| formula | symmetry | system | functional | remark | result |
|---|---|---|---|---|---|
| HgZn2SeTe2 | P3m1, No. 156 | - | TASK | - | calculated bandgap energy 0.75 eV |
| ZnHgSn2O6 | R3, No. 146 | - | PBEsol | - | formation energy -1.35 eV/atom |
| HfW2NbSi4 | Pm, No. 6 | - | PBEsol | - | average volume per atom 15.0 Å3/atom |
| MgHg2BeTe4 | P-4m2, No. 115 | - | PET-OMat-S (machine-learned potential) | - | lowest optical phonon frequency at Γ (imaginary shown as negative) 26.79 cm⁻¹ |
| Ba8PdPtP2 | C2/m, No. 12 | - | SevenNet-0 (machine-learned potential) | - | average volume per atom 52.3 Å3/atom |
| Te4AsP3Cl4 | P3m1 | - | GLLB-SC | - | average electron effective mass 0.25 m0 |
| Sr2AgGa | P4/mmm, No. 123 | - | MACE-MPA-0 (machine-learned potential) | - | c44 19.45 GPa; Poisson's ratio ν_H in the Hill approximation 0.221; longitudinal sound velocity v_l (polycrystalline) 3.235 km s⁻¹; v_t (polycrystal) 1.936 km s⁻¹; Debye temperature from elastic constants 204.2 K |
| K4HClBr2 | P2/m, No. 10 | +0.75% biaxial strain in the (001) plane | PET-MAD-S 1.6 (machine-learned potential) | - | average volume per atom 32.2 Å3/atom |
| Cu2As | Fm-3m, No. 225 | on the lattice of Rh2As | PBEsol | - | intrinsic resistivity at 300 K 12.9 uOhm cm |
| SrBaAgBi | F-43m, No. 216 | on the lattice of SrCaAgBi | HSE06 | doubtful: the gap is so narrow that the bands may be crossed or inverted | calculated bandgap energy 0.13 eV |
| LaScNi2Ga2 | P-3m1, No. 164 | - | MACE-MPA-0 (machine-learned potential) | - | average volume per atom 18.8 Å3/atom |
| RbMgAuSe2 | P2/c, No. 13 | on the lattice of KMgAuSe2 | r²SCAN | - | calculated direct band gap 2.755 eV |
| Sn2Sb3As3 | Fmm2 | - | r²SCAN | - | density ρ 6.396 g/cm^3; mean NN distance 2.740 angstrom; a-axis length 8.204 angstrom; cell parameter along the b axis 11.66 angstrom; c-axis lattice parameter 8.985 angstrom; average distance from Sb to its 6 nearest neighbors 3.030 angstrom |
| TiNbRu | I4mm | - | r²SCAN | - | lowest optical phonon frequency at Γ (imaginary shown as negative) 173.5 cm⁻¹ |
| MoPt2 | Immm | +0.8% biaxial strain in the (100) plane | MEAM (force field) | without LO-TO splitting | maximum zone-center phonon frequency (no LO-TO splitting) 193 cm⁻¹ |
| chromium tetraboride (CrB4) | Immm, No. 71 | +1.6% uniaxial strain along [100], other dimensions held | HSE06 | without LO-TO splitting | maximum zone-center phonon frequency (no LO-TO splitting) 986 cm⁻¹ |